1. orthorhombic Sc16Mo7SeO48 [Fmmm, No. 69]: r2SCANh theoretical band gap 2.9 eV
2. ErNbN2 [Pnma]: HSE06 (remark: 4f levels left out) theoretical band gap 0.0 eV
3. AgZnInSe3 [Cm]: HSE06 theoretical band gap 0.9 eV
4. monoclinic Ca2Ge3O8 [C2/m, No. 12]: HSE06 theoretical band gap 5.0 eV
5. monoclinic As2TeSe2 [P21/c, No. 14]: G0W0 with spin-orbit coupling theoretical band gap 1.8 eV; vs observed: As2TeSe2 (amorphous): optical gap = 1.0 eV (298 K, photon energy where absorption coefficient is about 8 cm-1, optical transmission)
6. tetragonal strontium zinc tungstate (Sr2ZnWO6) [I4/m, No. 87]: HSE06 theoretical band gap 4.7 eV
7. tetragonal AcBiOTe2 [P4/nmm, No. 129]: HSE06 theoretical band gap 0.8 eV
8. tetragonal Ag8GaAl7Te16 [I-4, No. 82]: HSEsol theoretical band gap 1.9 eV
9. tetragonal BeZnGe2As4 [I-4, No. 82]: HSE06 theoretical band gap 1.3 eV
10. tetragonal In2BiAs [I-42d, No. 122]: r2SCAN+rVV10 theoretical band gap 0.0 eV
11. trigonal ZrTeSe [P3m1, No. 156]: HSE06 (remark: without spin-orbit coupling) theoretical band gap 0.3 eV
12. rhombohedral Mg2ScSbO6 [R3, No. 146]: DD-RSH-CAM with spin-orbit coupling theoretical band gap 7.3 eV
13. monoclinic Tl2TeS4 [C2/m, No. 12]: DD-r2SCANH with spin-orbit coupling theoretical band gap 1.0 eV
14. NH4PbCl3 [Pnma]: HSE06 theoretical band gap 4.0 eV
15. HgBeSe2 [P-4m2]: DD-RSH-CAM with spin-orbit coupling theoretical band gap 1.6 eV
16. Y17Bi6GaO36 [P1]: r2SCANh theoretical band gap 3.7 eV
17. orthorhombic BaIn2Te4 [Cccm, No. 66]: HSE06 theoretical band gap 1.6 eV
18. orthorhombic ScInN2 [Pna21, No. 33]: DD-r2SCANH with spin-orbit coupling theoretical band gap 3.4 eV
19. HfSn15S32 [R-3m]: r2SCANh theoretical band gap 2.0 eV
20. trigonal RbBa7Ru16O48 [P-31m, No. 162]: HSE06 theoretical band gap 0.0 eV
21. melilite-type Na2ZnV2O7: HSE06 theoretical band gap 4.9 eV
22. monoclinic AgBe35O36 [Cm, No. 8]: HSE06 theoretical band gap 1.3 eV
23. orthorhombic BaEr2Se4 [Pnma, No. 62]: HSE06 (remark: 4f levels left out) theoretical band gap 2.1 eV
24. ScTe2 [P-3m1]: r2SCAN+rVV10 theoretical band gap 0.0 eV